Computed values

Calculations on vanadium (V, which isn't a vacancy) on Sc's site in ScAl7N8 (Cm) (an ordered alloy) with DFT-r2SCAN yield a unpaired electrons (charge +2) of 0.0, a unpaired electrons (charge +1) of 1, a unpaired electrons (charge 0) of 2, a unpaired electrons (charge -1) of 3, a local moment on the V atom (charge +1, in its PAW sphere) of 0.95 μB and a local moment on the V atom (charge 0, in its PAW sphere) of 1.79 μB.
With PBEsol on r2SCAN geometries, we obtain for Cd migration by the vacancy mechanism in OsAl (Pm-3m) (on Al's site, paired with a vacancy of Al) (remark: the same calculation in r2SCAN missed its lab check; an upper bound) an activation energy of diffusion at a fixed vacancy concentration of 3.31 eV.
Calculations on O migration along the hcp Ti (10-11)[1-210] symmetric tilt GB with DFT-r2SCAN (remark: this method missed its lab check) yield a segregation energy from its most stable site in bulk Ti (negative if bound) of -0.04 eV.
With rev-vdW-DF2, we obtain for CH3CH2CH3 adsorbed on Pt(111) a C-C bond length within the adsorbate of 1.52 Å.
Calculations on the removal of one surface atom as SiO(g) on restructured form of adsorbate-free C54-TiSi2(001) after adsorbing 5.1 O per nm² (1.57 nm^2 surface supercell) with rev-vdW-DF2//r2SCAN+rVV10 (remark: not checked against measurements; a rebuilt layer, which a real surface needn't reach; an upper bound) yield a removal energy (at the easiest site found, with any ligands taken from the surface) of 3.89 eV.
Calculations on a lone Mn adatom on 1.5% biaxially compressed Ru(0001) with r2SCAN+rVV10 yield a distance to the nearest Ru atom (at its lowest site) of 2.54 Å, a height above the clean surface's outermost atom (at its lowest site) of 2.00 Å, a Bader charge (at its lowest site) of 0.61 e, a magnitude of its Hirshfeld spin moment (at its lowest site) of 4.43 μB and an energy in the hcp hollow less that in the fcc hollow of -0.108 eV.
Calculations on a C atom (in C8H21HfO4; bonded to 2 H, O and C; C-O 1.45 Å, C-C 1.51 Å) of reacted Hf(OEt)4 (turned into C8H21HfO4 (with H from the slab, on O)) on α-cristobalite SiO2(101) with 4.9 single silanols per nm² (coverage 0.61 per nm²) with r2SCAN ΔSCF on r2SCAN+rVV10 geometries (remark: not checked against measurements; other products may be lower) yield a core-level C 1s binding-energy shift (relative to C bonded to 2 H, O and C in gaseous Hf(OEt)4) of 0.28 eV.
With DFT-r2SCAN, we obtain for a freestanding 1.17-nm-thick (110)-oriented thin film of Nb (Im-3m) (5-atomic-layer slab, ordered N adsorption on the top side at a coverage of 6.4 × 10¹⁴ atoms/cm²) (remark: magnetic here, unlike the bulk, perhaps spuriously; functionals differ widely on its moments) a density of states at the Fermi level (per atom of the conductor) of 1.09 states/(eV atom).
Calculations on the reaction HfCp2Cl2(g) + SiHCl3(g) + 7 H2(g) → HfSi(s) + 5 C2H4(g) + 5 HCl(g) with RPBE//rev-vdW-DF2 (remark: this method missed its lab check, putting depositions too far uphill) yield an electronic reaction energy of 4.23 eV, a reaction free energy with each gas at 1 bar (200 °C) of 3.28 eV, a reaction free energy with each gas at 1 bar (300 °C) of 2.95 eV and a reaction free energy with each gas at 1 bar (400 °C) of 2.64 eV.
Calculations on a H–O defect pair (H_i–O_i) in cubic In2O3 (M_tot = 1 μ_B at q = 0, M_tot = 0 μ_B at q = -1) with DD-r2SCAN (remark: one charge is never the lowest (negative U); such values missed their lab check) yield a vertical photoionization energy (electron release from charge -1) of 2.63 eV.
With B3LYP-D4/C-PCM, we obtain for the first intermediate in the aqueous cleavage of the Ti-O bond of Ti(OSiH3)2(OH)-OSiH3 (a cluster model of a silicate of Ti) by HF (3 further explicit waters, etchant at 1 mol/L, a path on which the metal first binds the new group; at this point: with the bond whole and a new group other than water on the metal) a Ti-O distance (bond to the leaving group) of 1.848 Å, a Ti-F distance (new bond) of 1.875 Å and an angle between the new bond and the bond to the leaving group of 161 degrees.
With r2SCAN+rVV10 on rev-vdW-DF2 geometries, we obtain for an ordered monolayer of the thiol C7H8S (R-SH → RS* + H*, R = benzyl, H* on a surface anion) on bare GaN(10-10) surface (coverage 4.06 molecules nm⁻², 2 per surface cell) (remark: not checked against measurements) a reaction energy per molecule (from the uncoated surface and the gas, negative if favourable) of -3.30 eV.
Calculations on the reactant complex of the gas-phase protolysis NbCl5 + PH3 → Nb(PH2)Cl4 + HCl (singlet) with r2SCAN-D4//ωB97X-D3(BJ) (remark: not checked against measurements) yield an enthalpy at 298 K relative to the separated reactants of -52.7 kJ/mol.
With rev-vdW-DF2, we obtain for Cl ingress at the Si-terminated (112) face of MoSi2 (tetragonal) (starting at the energetically preferred surface site and ending at the preferred site in the first 2.15 Å below the surface, 1.2 Cl atoms/nm²) (remark: not checked against measurements; a lower route may have been missed; the saddle leads to a state with a displaced host atom) an overall barrier (without zero-point energy) of 8.20 eV.
Calculations on the reaction N2H4(g) + C2H5* → N2H3* + C2H6(g) (exchange with a surface group; the molecule's H atom bonds to the surface group's C atom, and the rest of the molecule stays on the surface) at a surface Al atom on otherwise H-covered AlN(0001) (H on three top atoms in four, a neighbouring Al bears H, 1.00 nm² cell) with rev-vdW-DF2//r2SCAN+rVV10 (remark: not checked against measurements; the surface rearranged as it relaxed) yield an adsorption energy before reaction (negative if bound) of -2.38 eV, a reaction energy (from the separated reactants to the separated products) of -2.38 eV, a reaction energy (from the separated reactants to the adsorbed products, before desorption) of -2.95 eV and a desorption energy of the gaseous product of 0.57 eV.
With LAK on r2SCAN geometries, we obtain for an O atom (bonded to 3 In; 3.71 Å from the defect) at interstitial H (charge -1; as H on metal; nearest metals Zn at 1.7 Å, In at 1.8 Å, Ga at 2.8 Å, In at 3.3 Å and In at 3.4 Å) in amorphous multicomponent oxide with In, Ga and Zn cations in a mole ratio of 4:1:1 (remark: such values missed their lab check; a learned potential made the glass; usually not the lowest form at this charge) a quadrupole coupling C_Q of ¹⁷O of 3.99 MHz.
Calculations on a single copper adatom at an A-type step, with its square microfacet, on Os(0001) with RPBE yield an energy at the step's foot relative to the terrace of -0.800 eV.
Calculations on a Ga atom (bonded to 4 O at 1.82 to 1.88 Å) (the 2nd highest in coupling of 3 such) in amorphous In-Ga-Zn oxide (In:Ga:Zn = 1:4:1) (defect-free, quenched sample 3) with LAK on r2SCAN geometries (remark: such values missed their lab check; a learned potential made the glass) yield a quadrupole coupling C_Q of ⁷¹Ga of 19.9 MHz.
With DFT-HSE06, we obtain for an Au dopant on a Hf site (Au_Hf) in ordered Hf0.5Zr0.5O2 (Pc) (polar orthorhombic phase, alternating Hf/Zr (001) layers, charge state 0, S = 1/2, approximately C1 symmetry) a net spin on all the Au atoms of 0.34 electrons, a net spin on all the Hf atoms of 0.00 electrons, a net spin on all the O atoms of 0.67 electrons and a net spin on all the Zr atoms of -0.01 electrons.
With PBEsol on HSE06 geometries, we obtain for C on B's site next to O on N's site in BN (F-43m) (charge -1, spin 1/2, about Cs symmetry, nucleus: O with 3 B at 1.46 to 1.52 Å, part of the defect, 2.1 Å from the atom with the most spin) an isotropic ¹⁷O hyperfine coupling a of -46.2 MHz, an axial ¹⁷O hyperfine coupling b (A∥ = a + 2b) of -11.5 MHz, a quadrupole coupling eQVzz/h of ¹⁷O of 9.55 MHz and a net spin on the atom (in its Voronoi cell) of 0.063 electrons.
Calculations on a Cl atom (in ClMoO2; bonded to Mo, and to Cu of the surface) of the adsorbed product of the step MoO2Cl2 → MoO2Cl* + Cl* on uncovered (110) face of copper (areal coverage of 0.93 per square nanometer) with PBEsol ΔSCF on r2SCAN+rVV10 geometries (remark: not checked against measurements; not fully relaxed in its magnetic state; the product may have lower forms) yield a core-level Cl 2p3/2 binding-energy shift (relative to Cl bonded to Mo in gaseous MoO2Cl2, after adding the adsorbate-free surface's work function) of -2.98 eV.
Calculations on the reaction Si* + F* + H(Me2amd)(g) → Si(Me2amd)* + HF(g) (Me2amd = N,N'-dimethylacetamidinate) at a top Si atom (originally bonded to 3 N and 1 F) on β-Si3N4(0001) slab whose surface carries 6.0 F atoms and 6.0 NH species per nm² (1.50 nm^2 surface supercell) with ωB97M-V//r2SCAN+rVV10 (remark: not checked against measurements) yield a reaction energy of the ligand's uptake of 0.93 eV.
Calculations on an In atom (bonded to 6 O; 3.49 Å from the defect) at interstitial H (charge -1; as H on metal; nearest metals Zn at 1.7 Å, Zn at 1.8 Å, Zn at 2.4 Å, Zn at 3.0 Å and Zn at 3.3 Å) in amorphous In-Zn oxide (In:Zn = 1:3) with HSE06 on r2SCAN geometries (remark: such values missed their lab check, which had only other elements; a learned potential made the glass; it may ionize in a larger cell; usually not the lowest form at this charge; the sign means little, as η is near 1) yield a quadrupole coupling C_Q of ¹¹⁵In of 353 MHz.
Calculations on C on Si's site with added H near the interface of SiO2 on Si0.75Ge0.25(001) strained to Si (3.5 Å into the Si0.75Ge0.25 from interface 1) with DFT-r2SCAN (remark: one site in one model; shallow levels aren't counted) yield a stable charge with the Fermi level at the VBM of Si0.75Ge0.25 of 0.00 e and a stable charge with the Fermi level at the CBM of Si0.75Ge0.25 of -1 e.
With LAK on r2SCAN geometries, we obtain for an O atom (bonded to 3 Ga at 1.82 to 1.97 Å) in amorphous In-Ga oxide (In:Ga = 1:5) (defect-free, quenched sample 4) (remark: such values missed their lab check; a learned potential made the glass) a quadrupole coupling C_Q of ¹⁷O of 4.31 MHz.
Calculations on a Si atom (in Cl3Si; bonded to 3 Cl, and to Zr of the surface) of the adsorbed product of the step SiCl3* → SiCl2* + Cl* (earlier: Si2Cl6 dissociates at its bond to SiCl3; SiCl3 = trichlorosilyl) on bare monoclinic ZrO2(-111) (coverage 0.75 per nm²) with HSE06 ΔSCF on r2SCAN+rVV10 geometries (remark: not checked against measurements; the product may have lower forms) yield a core-level Si 2p3/2 binding-energy shift (relative to Si bonded to 3 Cl and Si in gaseous Si2Cl6) of -2.74 eV.
Calculations on B substituting for Si, plus added H, near the SiO2/Si(001) interface in structural model 2 (0.6 Å into the a-SiO2 from interface 1) with DFT-HSE06 (remark: one site in one model; one charge is only metastable; this method missed its lab check) yield a transition level above valence band of Si (+2/0) of -0.73 eV and a transition level above valence band of Si (+1/0) of -1.47 eV.
Calculations on Cu on Zn's site at the threading edge (a-type) dislocation in ZnO (P63mc) (Burgers vector 1/3⟨11-20⟩, line along [0001], glide plane (1-100), core structure: 8 ring, one defect per 10.4 Å of line) with HSE06 on r2SCAN geometries (remark: not checked against measurements) yield a most stable charge state (at the core, Fermi level at mid-gap) of 0.00 e, a most stable charge state (in the bulk, Fermi level at mid-gap) of 0.00 e and a transition level above the bulk valence band (+1/0, in the bulk) of 0.07 eV.
With DFT-HSE06, we obtain for interstitial Zn in zinc-blende InAs (F-43m) (charge +2) an on-site force constant of Zn (softest direction) of 3.1 eV/Å², an on-site force constant of Zn (intermediate direction) of 3.6 eV/Å² and an on-site force constant of Zn (stiffest direction) of 3.6 eV/Å².
With DFT-HSE06, we obtain for a near-interface interstitial O atom in the Al2O3-on-GaN(0001) stack (3.8 Å into the amorphous Al2O3 from interface 1, the Ga face, (0001), of GaN against Al2O3, bonded to 2 Al + 1 O at charge 0, bonded to 3 Al at charge -2, Fermi level at the VBM of GaN, against O2 molecules) (remark: one site in one model; not checked against measurements) a formation energy (charge 0) of 0.64 eV, a formation energy (charge -1) of 1.99 eV and a formation energy (charge -2) of 2.69 eV.
With ωB97M-V/SMD//B3LYP-D4 with no outer waters, we obtain for the aqueous conversion of [Fe(C2H3O2)2(H2O)4] (octahedral, quintet, ligand bound by 2 carboxyl O) to [Fe(C2H3O2)2(H2O)3] (octahedral, quintet, ligand bound by 3 carboxyl O) (balanced by liquid water; ligand, in any protonation state: acetate) (remark: not checked against measurements) a standard Gibbs energy change at 25 °C of -4.3 kJ/mol.
Calculations on an O atom (bonded to 1 In, 1 Ga and 2 Zn at 1.84 to 2.25 Å) in amorphous In-Ga-Zn oxide (In:Ga:Zn = 1:1:4) (defect-free, quenched sample 5) with r2SCAN with semicore states (remark: such values missed their lab check; a learned potential made the glass) yield a quadrupole coupling C_Q of ¹⁷O of 3.04 MHz.